We ran rev-vdW-DF2 on TlNbOBr₄ [C2] (+1.6% biaxial strain in the (010) plane, other dimensions held) and found that its calculated VBM–CBM gap is 1.12 eV.
We ran evGW0@r2SCAN on SnZnSSe [P3m1] (+3% biaxial strain in the (0001) plane, other dimensions held) and found that its calculated VBM–CBM gap is 1.59 eV.
When TaNiPt [C2/m] (at 1.5 GPa) is calculated with TM, the calculated VBM–CBM gap is 0.00 eV.
We ran LDA on TaCr2 [P63/mmc] and found that its calculated VBM–CBM gap is 0.00 eV.
When Li₂TiF₆ [P4₂/mnm] (at 6 GPa) is calculated with HSE06, the calculated VBM–CBM gap is 6.79 eV.
We ran PBEsol on Ga2Al4Sb3As3 [Cm] (remark: doubtful: the gap is so narrow that the bands may be crossed or inverted) and found that its calculated VBM–CBM gap is 0.10 eV.
When Rb₂SBr₄ [I4/mmm] (+3% shear strain between [100] and [001]) is calculated with PBEsol0, the calculated VBM–CBM gap is 3.80 eV.
When Ti₃ZrS₃Se₅ [Cm] (at 8 GPa) is calculated with OFR2, the calculated VBM–CBM gap is 0.00 eV.